Simulation summary

Crystal & Space group & Case & Method & Local magnetic moment on Sn [μB] \\
\hline
Co & Fm$\bar{3}$m & foreign Sn atom on the (111) crystal face, unreconstructed stepped (332) surface, 11.3 Å wide terraces, close-packed B steps with triangular microfacets, one first-layer Co at the step bottom replaced by Sn every 7.3 Å along the step & RPBE on rescaled PBEsol geometries & 0.1 \\